Simulation summary

Stillinger-Weber (force field) predicts that CdZn2HgSe3Te (Cc) has a bulk modulus B of 60 GPa.
r²SCAN gives CdHgSe2 (P4/mmm) (on the lattice of CdHgS2) a bulk modulus B of 119 GPa.
rVV10 predicts that O1 S2 Y2 (#129) (on the lattice of Bi2OS2) has a bulk modulus B of 54 GPa.
r²SCAN gives Cu1 Nb3 (#65) (on the lattice of V3Cu) a bulk modulus B of 426 GPa.